First-principles data

According to r²SCAN with HSE06 band edges, S(i) in Na3AsS3 [P2_13, No. 198] (remark: further charges may be stable) has a (2+/+) defect level above the top of the valence band of 0.35 eV, a (2+/+) defect level below the bottom of the conduction band of 3.08 eV, a (+/0) defect level above the top of the valence band of 0.52 eV, a (+/0) defect level below the bottom of the conduction band of 2.91 eV, a (0/2-) defect level above the top of the valence band of 2.67 eV and a (0/2-) defect level below the bottom of the conduction band of 0.77 eV.